Computed values

Q: What does HSE06 give for a Pd dopant on a Zr site (Pd$_{Zr}$) in monoclinic ZrO$_2$ (charge +1, spin 1/2, about C1 symmetry, nucleus: Zr with 7 O at 2.05 to 2.36 Å, 2.36 Å from the atom with the most spin) (remark: not checked against measurements; a lower, rearranged state exists)?
A: The ⁹¹Zr nuclear quadrupole coupling constant (NQCC) is -43.2 MHz and the η$_{EFG}$ is 0.39.